| formula | space group | system | functional | remark | result |
|---|---|---|---|---|---|
| 3C-SiC | - | manganese incorporated on the silicon sublattice (MnSi), 3C, q=+1, S=1, ≈Td | HSE06 | may be spin-contaminated | total carbon spin population -0.87 electrons; total manganese spin population 2.76 electrons; total silicon spin population 0.11 electrons |
| Ru(0001), with a full layer of H in fcc hollows | - | N atom (in C8H23N2Si; bonded to H, 2 C and Si) of reacted SiH2(NEt2)2 (turned into C8H23N2Si (with H from the slab, on Ru)), coverage 0.63 per nm² | r2SCAN on r2SCAN+rVV10 geometries | other products may be lower | Bader charge on N in the ground state -1.32 e; Q_Bader of N (final state, incl. core-hole charge) -1.29 e; ΔN_Bader of the adsorbate (core-hole state minus ground state, overestimates charge transfer) 0.54 |
| reaction Ir(cod)(Cp)* → Ir(Cp)* + cod* on Ir(111) precovered with 7.4 O per nm² | - | 1.61 nm² cell, cod: 1,5-cyclooctadiene | RPBE//rev-vdW-DF2 | any barrier to entering the layer is left out; DFT didn't follow the whole path | apparent activation energy relative to the gas-phase reactant 1.51 eV |
| amorphous In-Ga-Zn oxide (In:Ga:Zn = 1:4:1) | - | O atom (bonded to 2 In, 1 Ga and 1 Zn; 3.46 Å from the defect) at an O vacancy holding one H (charge +1; as H on metal; the missing O was bonded to 2 Ga and 1 Zn; nearest metals Ga at 1.9 Å, Ga at 1.9 Å, Zn at 2.3 Å, Zn at 3.6 Å and Zn at 3.7 Å) | r2SCAN | such values missed their lab check; a learned potential made the glass | ¹⁷O NMR quadrupolar coupling parameter C_Q 3.08 MHz; EFG asymmetry parameter η 0.71 |
| layered hexagonal (held flat) AlN with Mg on 16.7% of the cation sites and Hf on 16.7% of the cation sites | - | clamped to the wurtzite phase's (0001) plane at 0% biaxial strain, one quasi-random Al32Mg8Hf8N48 cell | HSE06 on r2SCAN+rVV10 geometries | not checked against measurements | valence band maximum relative to that of the wurtzite film, aligned at the anions 0.85 eV; conduction-band minimum (CBM) position vs. that of the WZ film, with energies lined up at the anions -0.69 eV |
| hydrogen-terminated diamond(100) (2×1), a single H on every dimer atom | - | etch step (*C)2(*CH)CH + OH(g) → (*C)2(*CH)C• + H2O(g) (OH• taking H), periodic surface cell, 1.01 nm² in area | RPBE//r2SCAN+rVV10 | r2SCAN+rVV10 missed its lab check on barriers; no saddle was found; semilocal DFT tends to lower or remove radicals' barriers; the barrier from the intact adsorbed state is unknown | overall activation energy with desorption included, taken as the largest climb from any state to a later one 0.10 eV |
| amorphous gallium-zinc oxide (1:2 Ga:Zn) | - | O atom (bonded to 1 Ga and 3 Zn at 1.85 to 2.31 Å), quenched structure 3, no defects | r2SCAN with semicore states | such values missed their lab check; a learned potential made the glass | ¹⁷O NMR quadrupolar coupling parameter C_Q -3.64 MHz |
| GaN | - | vacancy-indium pair (VN–InGa), charge +2, spin 1/2, about Cs symmetry, nucleus: Ga with 4 N at 1.92 to 1.99 Å, 6.33 Å from the atom with the most spin, mean of 2 alike | PBEsol on HSE06 geometries | - | ⁶⁹Ga quadrupole coupling constant 14.3 MHz; site spin magnetisation (Voronoi-cell integration) 0.003 electrons |
| AlF3 | - | recoiling F atom, α-AlF3, 2 Al neighbours, 176-atom supercell at 0 K, PKA direction ≈3° from [11-20], 39° from the closest bond direction, impact parameter 0.2 Å with the F atom 4.8 Å ahead, single trajectory at E_PKA = 22.6 eV | RPBE on r2SCAN geometries | not checked against measurements | excess potential energy ΔE_pot over the pristine lattice at the trajectory's highest-energy snapshot 17.85 eV |
| rutile GeO2 | P4_2/mnm | platinum incorporated on the germanium sublattice (PtGe), μ_tot(q = +1) = 1 μB, μ_tot(q = 0) = 0 μB | DD-r2SCAN | from an extrapolated curve; such barriers missed their lab check, and real ones can be far lower | classical hole capture barrier at charge 0 from the configuration coordinate diagram 0.02 eV |
| reaction Hf(HCl)(NH2)CpCl* → Hf(NH2)CpCl* + HCl* on Hf/N-terminated HfN(100) | - | - | r2SCAN+rVV10//rev-vdW-DF2 | the same calculation in rev-vdW-DF2 missed its lab check; a reactant or product has no intact minimum | ETS − EIS, with the adsorbed reactant as initial state 0.13 eV |
| InGaZnO4 | P2/m | vacancy-silicon pair (VIn–SiGa), ordered cation sublattice, on the In site of 6 O neighbours (2.19 Å mean bond length), net spin 1 μB at +1, 2 μB at 0, in metastable states at +1 and 0 | HSE06 | the same atoms are lower as another defect; may be a broken-symmetry spin state; one charge is never the lowest (negative U); depends on the cell's size; such energies were too low in their lab check | vertical emission energy for radiative electron capture at charge state +1 2.27 eV; vertical optical transition energy for hole ionization at q = +1 0.74 eV |
| monoclinic As2Se3 | - | nickel incorporated on the arsenic sublattice (NiAs), 4e Wyckoff site, 3 Se neighbours, mean distance 2.42 Å | HSE06 | this method missed its lab check on levels | luminescence band width at 300 K for capture of an electron by the defect with charge 0 0.29 eV |
| gallium-doped rocksalt ZnO, dopant site fraction 12.5%, compensating cation-vacancy site fraction 6.25% | - | fully relaxed, single Zn39Ga6O48 SQS | r2SCAN+rVV10 | - | volume per cation 19.04 Å^3 |
| Pt2Si | I4/mmm | free-standing 1.65 nm thick (101) film, atomic layers: 15, termination: Pt on Si (both faces), unrelaxed first interlayer spacing: 0.82 Å, temperature: 300 K, current direction: [010] | PBEsol + non-self-consistent spin-orbit coupling on rescaled r2SCAN geometries | not checked against measurements | ballistic conductance per unit width for a Fermi level shift of -0.2 eV 9.19 G₀/nm; ballistic conductance per unit width for a Fermi level shift of -0.1 eV 9.49 G₀/nm; ballistic conductance per unit width for a Fermi level shift of +0.1 eV 9.24 G₀/nm; ballistic conductance per unit width for a Fermi level shift of +0.2 eV 9.27 G₀/nm |
| HfO2(-111) (monoclinic, hydroxylated, 2.3 terminal OH nm⁻² + 2.3 bridging OH nm⁻²) | - | Cl atom (in Cl2OV; bonded to V) of the adsorbed product of the step O-H* + VOCl3 → O-VOCl2* + HCl, surface coverage 0.76 nm⁻² | PBEsol ΔSCF on r2SCAN+rVV10 geometries | not checked against measurements; the product may have lower forms | Cl 2p3/2 XPS chemical shift referenced to the Cl atom bonded to V in the free VOCl3 molecule -2.72 eV |
| Zn solute at the Σ5(001) twist GB in bcc Mo | - | dopant on Mo site, 1.01 dopant atoms/nm² | LAK + Landauer transport | the same calculation in r2SCAN missed its lab check on pure metals' clean boundaries; may not be converged | solute-induced increase in specific grain boundary resistance 0.040 fΩ m²; specific resistance (resistance × area) 1.22 fΩ m²; ⟨R⟩, average electron reflection probability 59.4 %; ballistic Landauer conductance per unit area 0.4853 ×10¹⁵ S/m² |
| NbN | P-6m2 | carbon in an interstitial position (C_{i}), most stable, C replaces an N atom and kicks it out, 1 N around C, host N displaced off lattice sites, C chemical potential from bulk diamond | r2SCAN | not checked against measurements | solution energy without ZPE correction 5.19 eV |
| amorphous Si2N2O with 1.7 NH2, 3.4 OH and 3.4 NH per nm² | - | C atom (in C2HF3O2; bonded to 3 F and C) of reacted CF3COOH (inserted into a surface Si-N bond), coverage 0.85 per nm² | PBEsol ΔSCF on r2SCAN+rVV10 geometries | its lab check passed, but had no case like this; one small patch, and a learned potential made the glass; the surface is metastable, as it has a lower form; other products may be lower | binding energy Eb of the carbon 1s level with respect to the vacuum level of the surface without adsorbates (calibrated to one measured line) 297.05 eV |
| Ti2AlC | P6_3/mmc | MAX phase, shear system (0001)[2-1-10], all other stress components held at zero | RPBE | not checked against measurements | critical engineering shear strain at the stress peak 14 % |
| amorphous Ga-Zn oxide (Ga:Zn = 1:5) | - | O atom (bonded to 1 Ga and 3 Zn; 3.01 Å from the defect) at an O vacancy (charge +2; the missing O was bonded to 1 Ga and 2 Zn; nearest metals Zn at 2.2 Å, Zn at 2.3 Å, Ga at 2.7 Å, Ga at 3.1 Å and Zn at 3.3 Å) | r2SCAN | such values missed their lab check; a learned potential made the glass; includes a lasting rearrangement of the glass | ¹⁷O NMR quadrupolar coupling parameter C_Q -1.89 MHz; EFG asymmetry parameter η 0.88 |
| non-crystalline In–Ga–Zn oxide with [In]:[Ga]:[Zn] = 1:1:2 | - | O atom (bonded to 1 In, 1 Ga and 1 Zn; 3.09 Å from the defect) at interstitial H (charge -1; as H on metal; nearest metals Zn at 1.6 Å, Ga at 1.8 Å, Zn at 2.9 Å, Ga at 3.0 Å and Ga at 3.3 Å) | r2SCAN | such values missed their lab check; a learned potential made the glass; usually not the lowest form at this charge; includes a lasting rearrangement of the glass | ¹⁷O NMR quadrupolar coupling parameter C_Q 4.49 MHz; EFG asymmetry parameter η 0.45 |
| ordered Ga0.875Al0.125As | F-43m | iron incorporated on the gallium sublattice (FeGa), ordered alloy, 24g, As×4 at 2.46 Å on average | r2SCAN | - | shortest Fe–As bond length, q = 0 2.42 Å; displacement of Fe from the lattice site in charge state 0 0.02 Å; shortest Fe–As bond length, q = -1 2.42 Å; displacement of Fe from the lattice site in charge state -1 0.03 Å |
| short-circuited capacitor of wurtzite Al0.67Sc0.33N (0001) between a Mo(110) bottom electrode and an Al(111) top electrode | - | 8 cation planes thick, ordered alloy with zigzag chains of the rarer cation, bcc Mo and fcc Al strained to fit the film, abrupt single-domain model, at the bottom electrode | TASK on r2SCAN+rVV10 geometries | the same calculation in r2SCAN+rVV10 missed its lab check; an electrode reconstructed; includes any change in the interface's bonding | change in electron Schottky barrier height on polarization reversal (P away from minus toward the electrode) -0.46 eV |